Mg₆SSe₅ [C2/m, #12], (010) face, 11.5 Å film by GAM => surface energy 0.51 J/m²